Formula; Method; Remark; Valence offset (film less substrate) [eV]; Conduction offset (film less substrate) [eV]
CaPtF6(01-12)/Xe(111) interface; r²SCAN+rVV10 with HSE06 band edges; -; -1.10; -3.43
AgInSe2(103)/AgGaTe2(103) interface, lattice match 3; r²SCAN+rVV10; not checked against measurements; -0.45; -0.72
F-43m CdSe(110) on I-42d CuAlTe2(110), fit 4; HSE06; this method missed its lab check; -0.87; -1.59
MoO3(100)/HgCdTe2(100) [zincblende (110)] interface; r²SCAN+rVV10 with HSE06 band edges; -; -3.35; -0.58
R-3m RbTbSe2(0001) on P63/mmc BN(0001); r²SCAN+rVV10 with HSE06 band edges; 4f levels left out; 4.38; 1.40
trigonal SiO2(01-11)/Ag2O(110) interface; r²SCAN+rVV10 with HSE06 band edges; -; -2.78; 4.05
InAs(100)/SrCuAs(10-10) interface; r²SCAN+rVV10 with HSE06 band edges; -; -0.72; -0.95
BeSe(110)/rhombohedral Ga2O3(01-12) interface; r²SCAN+rVV10 with HSE06 band edges; -; 3.43; 2.13
R-3c AlF3(0001) on C2/c Ta2O5(100); r²SCAN+rVV10 with HSE06 band edges; -; -3.21; 2.85
SnO(001)/La2Si2O7(011) interface; r²SCAN+rVV10 with HSE06 band edges; -; 1.82; -4.89
Immm Li2PdO2(001) on Pbam PbZrO3(011); r²SCAN+rVV10 with HSE06 band edges; -; 0.75; 0.47
MgGeP2(001)/Si(100) interface, lattice match 3; HSE06; this method missed its lab check; -0.20; 0.76